DFT (r2SCAN) gives an O atom (bonded to 3 In and 1 Ga; 2.81 Å from the defect) at an O vacancy holding two H (charge 0; as two H on metals; the missing O was bonded to 2 In and 1 Zn; nearest metals In at 2.0 Å, In at 2.4 Å, Zn at 3.2 Å, Ga at 3.3 Å and Ga at 3.6 Å) in amorphous InGaZnO4 (a-InGaZnO4) (remark: not checked against measurements; a learned potential made the glass; with the core hole its sign may differ) an initial-state O 1s binding-energy shift (relative to its element's mean in the defect-free film) of 0.11 eV and an initial-state O 1s binding-energy shift (relative to the same atom without the defect) of -0.01 eV.

r2SCAN + defect scattering theory gives the Ni(Ru) defect in Ru (P63/mmc) a residual resistivity in the dilute limit (averaged over directions) of 2.84 μΩ cm per at.%, a residual resistivity in the dilute limit (along a) of 3.09 μΩ cm per at.% and a residual resistivity in the dilute limit (along c) of 2.34 μΩ cm per at.%.

HSE06-D3(BJ)//r2SCAN+rVV10 gives the reaction Ni* + F* + Hacac(g) → Ni(acac)* + HF(g) at a top Ni atom (originally bonded to 5 F) on (110) NiF2 (1.20 nm² surface cell) (remark: not checked against measurements) a reaction energy of the ligand's uptake of -0.63 eV.

HSE06-D3(BJ)//r2SCAN+rVV10 gives the reaction [C2H3O2]* + Mo(PhEt)2 → [C2H3O2]Mo(PhEt)* + PhEt (Mo(PhEt)2 = bis(ethylbenzene)molybdenum) at a full inhibitor layer of acetic acid (bound by AcOH + NH2* → C2H3O2* + NH3; 4.3 per nm²), less one molecule per cell, on amorphous Si3N4 with 4.3 NH2 and 4.3 NH per nm² (1.16 nm² cell) (remark: not checked against measurements; from a constrained structure, not a true saddle; its edge-sharing tetrahedra may be unusually reactive; one patch of a glass that a learned potential made; the constraint may raise the top; the slab has a lower form) a transition-state energy (relative to the separated reactants) of 0.97 eV and an activation barrier (from the adsorbed state) of 2.08 eV.

r2SCAN with HSE06 band edges gives Ag on In's site in bixbyite In2O3 (Ia-3) (on the 24d site with 6 O neighbours at a mean 2.19 Å) (remark: such peaks were too low in GaN) an emission peak if radiative (electron capture at charge +1) of 0.71 eV.

scalar-relativistic PBE0 gives a free pair of neutral krypton and lead atoms (lowest electronic state found, head-on collision, vs. center-of-mass energy) (remark: not checked against measurements; lacks spin-orbit coupling, which matters here) a distance of closest approach (at 1 eV) of 2.480 Å, a distance of closest approach (at 3 eV) of 2.209 Å, a distance of closest approach (at 10 eV) of 1.881 Å, a distance of closest approach (at 30 eV) of 1.573 Å and a distance of closest approach (at 100 eV) of 1.244 Å.

PBEsol on HSE06 geometries gives a nearest-neighbor C(i)–Ge(Si) pair in Si (charge +1, spin 1/2, about Cs symmetry, nucleus: Si with 4 Si at 2.34 to 2.36 Å, 3.31 Å from the atom with the most spin, mean of 2 alike) (remark: sensitive to the k-mesh) a net spin on the atom (in its Voronoi cell) of 0.024 electrons.

transition-state theory on r2SCAN+rVV10 predicts that the reaction [C4H10O3P]* + Ru(tmm)(CO)3 → [C4H10O3P]Ru(tmm)(CO)2* + CO (Ru(tmm)(CO)3 = tricarbonyl(trimethylenemethane)ruthenium) at a full inhibitor layer of butylphosphonic acid (bound by BuPO3H2 → PC4H10O3* + ½ H2; 5.4 per nm²), less one molecule per cell, on Cu(111) (clean surface) (1.48 nm² supercell, gas pressure 10 Pa) (remark: not checked against measurements; from a constrained structure, not a true saddle; the products lie above the transition state; the reference layer relaxed to a lower form; the top may be a constrained point on the way into the layer; with estimated vibrations) has a log10 of the net rate per site in s⁻¹, ignoring competing reactions (150 °C) of -35.5, a log10 of the net rate per site in s⁻¹, ignoring competing reactions (250 °C) of -28.6 and a log10 of the net rate per site in s⁻¹, ignoring competing reactions (350 °C) of -24.0.

DFT-PBEsol predicts that the band of the bend of AsH bonded to Al and C (mixed with the skeletal bend at C bonded to As and three C; the lower in wavenumber of 2 such; one mode per cell) at the reacting site after the step AsH2C(CH3)3(g) → AsHC(CH3)3* + H* (at two bonded surface atoms (bare Al and bare As)) on clean AlAs(110) (cell area 1.4 nm²) (remark: the product may have lower forms) has a harmonic wavenumber of 487 cm-1.

DFT (r2SCAN) predicts that a vacancy of Ga next to a vacancy of N in wurtzite GaN (P63mc) (charge 0) (remark: such values missed their lab check, which had only other elements) has an initial-state Ga 2p binding-energy shift from the perfect crystal (one atom 4.0 Å from the defect's centre) of -0.63 eV.

r2SCAN+rVV10 predicts that substitutional Co on the W site next to Se vacancy in freestanding 2H-WSe2 monolayer (remark: such values missed their lab check) has a transition level above valence band (-1/-2) of 1.87 eV, a transition level below conduction band (-1/-2) of -0.17 eV and a transition level relative to the vacuum level (-1/-2) of -3.47 eV.

PBEsol on rescaled r2SCAN geometries predicts that a free-standing (100) nanofilm (thickness 1.83 nm) of Nb (Im-3m) (11 ML, T = 300 K, I ∥ [001]) (remark: not checked against measurements) has a ballistic conductance per width of 28.8 G₀/nm, a ballistic conductance per cross-sectional area of 1.24 ×10¹⁵ S/m², a ratio to the bulk's ballistic conductance per area of 0.625 and a ratio to the bulk's conductivity (at the same constant relaxation time) of 0.494.